Simulation summary

trigonal F6H8N2Ti [P-3m1, trigonal]
functional: rev-vdW-DF2
50th-percentile optical transition energy: 10.22 eV

Mo2CuCo5 [Amm2]
functional: MACE-MPA-0 (machine-learned potential)
lowest optical phonon frequency at Γ (imaginary shown as negative): 120.3 cm^-1

tetragonal Mg4O5Sn [I4, tetragonal]
functional: r²SCAN
calculated Eg^dir: 3.205 eV

TiSiO4 [Cmmm]
functional: GW (G₀W₀@r²SCAN)
calculated Eg: 3.03 eV

triclinic NiRhTa5V [P1, triclinic], P1 ordered phase, 58% dissimilar pairs
functional: PET-OMat-S (machine-learned potential)
mean atomic volume: 16.3 Å^3/atom

orthorhombic CTe2 [Cmce, orthorhombic], pressure: 6 GPa
functional: rVV10
remark: without LO-TO splitting
ω_max(Γ): 955 cm^-1

trigonal As3Ga3InSb [P3m1, trigonal]
functional: SOGGA
E_f: -0.16 eV/atom

tetragonal CoCuTi6 [I4/mmm, tetragonal]
functional: EAM (force field)
B0: 115 GPa